- LiCdCoF6 in C2/c: r2SCAN+U formation energy -2.51 eV/atom
- Ba3PrRhO6 in R-3c: r2SCAN meta-GGA formation energy -2.66 eV/atom
- YRhAs in P-62m: r2SCAN meta-GGA formation energy -1.23 eV/atom
- La3Co2Ge4 in C2/m: r2SCAN meta-GGA formation energy -0.67 eV/atom